Simulation summary

Fe₂CoNi in P4/mmm, (110) facet, film 8.2 angstroms in thickness; AM05 (remark: doubtful: it includes the strain energy of another functional's geometry); surface energy γ 2.57 J m⁻²
TaNi₂ in I4/mmm, (110) facet, film 6.7 angstroms in thickness; EAM (force field); surface energy γ 1.92 J m⁻²
ScZr₃Si₄ in Imm2, (100) facet, film 7.6 angstroms in thickness; PBE; surface energy γ 2.15 J m⁻²
face-centered cubic Li, (001) facet, film 12.9 angstroms in thickness; PBEsol; surface energy γ 0.51 J m⁻²